DFT results

[r2SCAN+rVV10] SrBi2Nb2O9 (strontium bismuth niobate) (space group Cmc21) (remark: the highest of several in any direction): LO(Γ) frequency = 894 cm⁻¹
[DFT-HSE06] Ta3N5 (space group Cmcm) (remark: the highest of several in any direction): LO(Γ) frequency = 979 cm⁻¹
[r2SCAN+D3] palmierite-type barium orthovanadate (remark: the highest of several in any direction): LO(Γ) frequency = 939 cm⁻¹
[DFT-r2SCAN] xenotime yttrium phosphate (space group I41/amd) (remark: the highest of several in any direction): LO(Γ) frequency = 1184 cm⁻¹
[DFT-HSE06] BiTeI (bismuth telluroiodide) (space group P3m1) (remark: the highest of several in any direction): LO(Γ) frequency = 156 cm⁻¹
[DFT-PBEsol] spinel zinc thiochromite (remark: the highest of several): LO(Γ) frequency = 387 cm⁻¹
[HSE06+D3] zircon-type erbium phosphate (remark: the highest of several in any direction): LO(Γ) frequency = 1225 cm⁻¹
[DFT-PBE] LaVO4 (lanthanum vanadate) (space group P21/c) (remark: the highest of several in any direction): LO(Γ) frequency = 905 cm⁻¹